DFT results

HSE06 run on CuAlF6 (space group R-3) finished: calculated least direct gap = 3.92 eV
HSE06 run on Li8Zn2As2Se3 (space group R-3m) finished: calculated least direct gap = 1.58 eV, calculated band gap with spin-orbit coupling = 1.47 eV
HSE06 run on TiGe3O8 (space group C2) finished: calculated least direct gap = 5.91 eV, calculated band gap with spin-orbit coupling = 5.91 eV, density = 3.13 g/cm³, energy above competing phases = 36 meV/atom
HSE06 run on α-SnO (space group P4/nmm) finished: calculated least direct gap = 2.58 eV, calculated band gap with spin-orbit coupling = 0.27 eV [measured: smallest direct gap = 2.27 eV, band gap = 0.7 eV (indirect, approximate)]
HSE06 run on ZnSeCl (space group P-3m1) finished: calculated least direct gap = 2.24 eV
HSEsol run on Zn2SiS4 (space group C2221) finished: calculated least direct gap = 3.71 eV, density = 3.34 g/cm³
HSE06 run on LiAlMo2N4 (space group Pnnm) finished: calculated least direct gap = 2.28 eV
HSE06 run on ZnBe2O3 (space group Cmc21) finished: calculated least direct gap = 5.77 eV
HSE06 run on HfZr3TiTcSe12 (space group P1) finished: calculated least direct gap = 0.89 eV
r²SCAN+D4 run on K2HgO2 (space group I4/mmm) finished: calculated least direct gap = 2.71 eV
r²SCANh run on RaHfN2 (space group Pna21) finished: calculated least direct gap = 2.61 eV, density = 8.71 g/cm³, energy above competing phases = 35 meV/atom
HSE06 run on Rb3(SH)2(SeH) (space group P21/m) finished: calculated least direct gap = 4.00 eV, calculated band gap with spin-orbit coupling = 3.94 eV